Crystal	System	Method	Remark	Nuclear quadrupole interaction constant C_Q(¹¹⁵In) [MHz]	Quadrupole asymmetry parameter η
amorphous InGaZnO4 quenched at 3 K/ps	In atom (bonded to 5 O; 3.84 Å from the defect) at interstitial H (charge -1; as H on metal; nearest metals Zn at 1.7 Å, In at 1.8 Å, In at 2.8 Å, Ga at 3.3 Å and Zn at 3.5 Å)	r2SCAN	such values missed their lab check, which had only other elements; a learned potential made the glass; usually not the lowest form at this charge	-274	0.67